θ-Al2O3 (C2/m), N on O's site next to a vacancy of Al, charge -3, spin 1/2, on the Al site with 4 O at a mean 1.77 Å and the O site with 3 Al at a mean 1.83 Å, about Cs symmetry, nucleus: Al with 4 O at 1.75 to 1.78 Å, 4.25 Å from the atom with the most spin; DD-PBE0 on HSE06 geometries; quadrupole coupling eQVzz/h of ²⁷Al 5.15 MHz; net spin on the atom (in its Voronoi cell) 0.002 electrons
α-cristobalite SiO2(101) at a coverage of 4.9 NH2 nm⁻², band of the symmetric N-H stretch of weakly hydrogen-bonded NH2 bonded to Hf and Si (one mode per cell) at the reacting site after the step N-H* + HfCl4 → N-HfCl3* + HCl, cell area 1.6 nm²; DFT (PBEsol) (remark: not checked against measurements; one of several forms of this termination; the product may have lower forms; rough, from few k-points); infrared intensity (per cell, summed over both in-plane directions) 190 km/mol
bixbyite In2O3 (Ia-3), W(In), In site with C2 symmetry, charge state +3; PBEsol (partly with r2SCAN force constants) + T-matrix (remark: not checked against measurements; the defect's scattering is probably a little low; a charged defect's resonance can depend on the cell's size); lowest resonant phonon-scattering frequency (sharp or broad, from the scattering phase shifts) 2.7 THz
amorphous In-Ga-O with In:Ga = 2:1, O atom (bonded to 3 In and 1 Ga; 3.04 Å from the defect) at interstitial H (charge -1; as H on metal; nearest metals In at 1.8 Å, In at 2.0 Å, In at 3.0 Å, In at 3.4 Å and Ga at 3.5 Å); r2SCAN meta-GGA (remark: not checked against measurements; a learned potential made the glass; usually not the lowest form at this charge; includes a lasting rearrangement of the glass; without the cell's charged background, about 0.2 eV higher per unit of positive charge; with the core hole its sign may differ); initial-state O 1s binding-energy shift (relative to its element's mean in the defect-free film) 0.17 eV; initial-state O 1s binding-energy shift (relative to the same atom without the defect) -0.13 eV
amorphous Ga-Zn-O with Ga:Zn = 1:1, Ga atom (with a share of the trapped electrons; neighbours O at 1.86, 1.91 and 1.93 Å; nearest metal Zn at 2.43 Å; 1.45 Å from the defect) at an O vacancy (charge 0; the missing O was bonded to 1 Ga and 2 Zn; nearest metals Ga at 1.4 Å, Zn at 1.5 Å, Zn at 1.8 Å, Ga at 3.3 Å and Ga at 3.4 Å); LAK on r2SCAN geometries (remark: such values missed their lab check; a learned potential made the glass); quadrupole coupling C_Q of ⁷¹Ga -23.5 MHz; field-gradient asymmetry η 0.34
cubic RuAl (Pm-3m), substitutional W on the Ru sublattice at an anti-phase boundary on (110), displacement vector 1/2[1-11], after lateral displacement from the ideal structure; RPBE on r2SCAN geometries (remark: not checked against measurements; the reference site may not be converged); segregation energy (on the site nearest the fault plane, negative if bound) -0.321 eV
amorphous In-Ga-O with In:Ga = 1:2, O atom (bonded to 2 In and 1 Ga; 1.71 Å from the defect) at interstitial H (charge -1; as a hydroxyl; nearest metals Ga at 2.3 Å, Ga at 2.5 Å, In at 2.5 Å, Ga at 2.9 Å and In at 3.0 Å); r2SCAN meta-GGA (remark: not checked against measurements; a learned potential made the glass; metals trap two of the electrons, and in HSE06 such forms are almost never as stable as charge +1; includes a lasting rearrangement of the glass; without the cell's charged background, about 0.2 eV higher per unit of positive charge; with the core hole its sign may differ); initial-state O 1s binding-energy shift (relative to its element's mean in the defect-free film) -0.27 eV; initial-state O 1s binding-energy shift (relative to the same atom without the defect) 0.41 eV
orthorhombic HfO2 (Pca21), C(O), charge +3, at a 4-fold site of O, C1 symmetry, local vibrational mode: the highest of 2; r2SCAN meta-GGA; share of the mode's kinetic energy (on the defect's C) 0.61; share of the mode's kinetic energy (on an O 1.40 Å from the defect's C, the higher in share of 2 such) 0.26; share of the mode's kinetic energy (on an O 1.40 Å from the defect's C, the lower in share of 2 such) 0.12
reaction Ru(Me-amd)2(CO)2* + O* → Ru(Me-amd)2(CO)* + CO2* on Ru(10-15) precovered with 5.9 O per nm², 1.69 nm² cell, Me-amd: N,N'-dimethylacetamidinate; optB88-vdW//rev-vdW-DF2 (remark: the same calculation in rev-vdW-DF2 missed its lab check on clean surfaces' barriers; the layer rearranges into a higher form than its reference, and a lower one may exist; the search may have missed a lower arrangement of the layer; the barrier may be too low, as DFT didn't follow the whole path; DFT didn't follow the whole path); activation barrier from the separately adsorbed reactants 1.64 eV
rhenium impurity at the CSL Σ5 (210)[001] symmetric tilt boundary in fcc copper, solute concentration at the boundary of 1 atom/0.86 nm²; RPBE (remark: the same calculation in r2SCAN missed its lab check); segregation energy from a substitutional site in bulk Cu (negative if bound) (most stable site) 0.00 eV
beta-Si3N4, (C(Si) + Vac(N)) complex, N site surrounded by 3 Si atoms averaging 1.74 Å away, m_tot(q = -2) = 1 μB, m_tot(q = -3) = 0 μB, q = -3 not in its ground-state configuration; DD-r2SCAN (remark: the same atoms are lower as another defect); mass-weighted displacement ΔQ between the charge states (-2/-3) 1.36 amu^½ Å; largest displacement of an atom between the charge states (-2/-3) 0.19 Å
BaZrO3 perovskite with 2 Nb on Zr sites and 1 barium vacancy per 8 f.u., lowest-energy arrangement found, stress-free, space group R-3m, pseudocubic axes with a ≤ b ≤ c, single domain at 0 K, clamped strain; r2SCAN+rVV10 with PBEsol's Born charges and ε∞ (remark: this method missed its lab check); lowest principal static permittivity 72.4; middle principal static permittivity 72.4; highest principal static permittivity 86.7
reaction (Cp)* → cyclo[CCHCHCHCH]* + H* on Al/Cu-terminated η2-CuAl(001) (axes b < c < a); harmonic transition-state theory on optB88-vdW//rev-vdW-DF2 (remark: the same calculation in rev-vdW-DF2 missed its lab check on barriers); log10 of the forward rate constant in s⁻¹ (200 °C) -0.5; log10 of the forward rate constant in s⁻¹ (300 °C) 1.8; log10 of the forward rate constant in s⁻¹ (400 °C) 3.4; log10 of the backward rate constant in s⁻¹ (300 °C, per site at unit coverages) 1.2
ordered Hf0.5Zr0.5O2 (Pc), (N(O) + N(O)) complex, alloy with ordered site occupancies, energetically preferred defect structure taken separately for each charge; DD-r2SCAN (remark: the supercell may bias an open shell's anisotropy; not checked against measurements); lowest principal value of the elastic dipole (positive if it expands the crystal) (charge +1, Fermi level at the valence band top) 1.8 eV; middle principal value of the elastic dipole (positive if it expands the crystal) (charge +1, Fermi level at the valence band top) 7.8 eV; highest principal value of the elastic dipole (positive if it expands the crystal) (charge +1, Fermi level at the valence band top) 14.7 eV
4H-SiC, Os(Si), 4H polytype, 0 charge state, Si site with 4 C neighbors at 1.89–1.90 Å; r2SCAN meta-GGA; Bader charge of C (one atom 2.0 Å from the defect's centre, the lower in value of 2 sorts there) -2.28 e; Bader charge of C (mean over 3 atoms 2.0 Å from the defect's centre, the higher in value of 2 sorts there) -2.22 e; Bader charge of Si (mean over 11 atoms 3.1 Å from the defect's centre) 2.72 e
hexagonal Hf (P63/mmc), F(i), energetically favored site, fluorine surrounded by 6 Hf, supplied by HF decomposition giving off H2; r2SCAN meta-GGA (remark: not checked against measurements); solution energy (without zero-point energy) -1.09 eV; solution energy (with zero-point energy) -1.15 eV
W(110) + 0.5 ML O (3-fold hollows, 2×1), etch step *W + *OH + HBr(g) → *W-Br + H2O(g) (HBr turning OH into H2O; once the site has reacted with 1 HBr), 1.13 nm² surface cell; r2SCAN+rVV10 (remark: other bonds change too); zero-point correction to the reaction energy (from the separated reactants to the separated products) 0.06 eV
pristine Mo(100) after an uptake of 7.6 F atoms nm⁻², recoil ejection of F from the surface, T = 0 K, cell area A = 0.79 nm², E_recoil = 6.058 eV, outward and ⊥ surface, F bound to 2 substrate Mo atoms, height −0.01 Å relative to the topmost atom, single trajectory; r2SCAN molecular dynamics (remark: the fragment may still share charge with the slab where its flight was stopped); magnetic moment within the F's atomic spheres (at 7.08 fs) 0.00 μB; magnetic moment within the F's atomic spheres (at 15.23 fs) 0.00 μB; magnetic moment within the F's atomic spheres (at 23.38 fs) 0.00 μB; magnetic moment within the F's atomic spheres (at 35.24 fs) 0.00 μB
Ir (Fm-3m), randomly placed As atoms on Ir sites, 2.9 per 100 lattice sites, atoms at rest, averaged over directions; LDA + Kubo-Greenwood on PBEsol geometries (remark: spin-orbit coupling, which is left out, would probably raise it); residual resistivity 14.4 μΩ cm; residual resistivity per defect concentration 5.0 μΩ cm per % of sites
reaction HOCl + SiH(SiH3)2(OSiH3) → HCl + SiH(SiH3)(OSiH3)2 in aqueous solution, solutes in molecular (undissociated) form, 1 M in pure water, implicit solvation only; PBE0-D3(BJ)/SMD//B3LYP-D4 (remark: checked against only a few measurements); Gibbs energy of reaction at 25 °C -417.6 kJ/mol
amorphous InGaZnO4, In atom (bonded to 5 O; 2.91 Å from the defect) at an O vacancy holding one H (charge -1; as H on metal; the missing O was bonded to 3 In; nearest metals In at 1.7 Å, In at 1.8 Å, In at 2.2 Å, Zn at 3.1 Å and In at 3.2 Å); LAK on r2SCAN geometries (remark: such values missed their lab check, which had only other elements; a learned potential made the glass; it may ionize in a larger cell; metals trap two of the electrons, and in HSE06 such forms are almost never as stable as charge +1); quadrupole coupling C_Q of ¹¹⁵In -225 MHz
Al3Hf (I4/mmm), free-standing 0.56 nm diameter [110] nanowire, D022 structure, 8 atoms per repeat, as Al6Hf2; RPBE on rescaled r2SCAN geometries (remark: partly reconstructed from the ideal cut; functionals differ widely on its moments); density of states at the Fermi level 0.541 states/(eV atom)
bulk MnCl2 crystal (R-3m), etch reaction MnCl2(s) + THF(g) → MnCl2(THF)(g); r2SCAN+rVV10; overall reaction energy per atom removed 1.24 eV
gaseous BCl(NEt2), name: chloro(diethylamido)boron; G0W0@ωB97X-D3(BJ)//ωB97X-D3(BJ) (remark: not checked against measurements); binding energy of occupied level 19 (counted from the highest, with levels of like energy grouped) 24.8 eV; binding energy of occupied level 20 (counted from the highest, with levels of like energy grouped) 25.2 eV; binding energy of occupied level 21 (counted from the highest, with levels of like energy grouped) 28.6 eV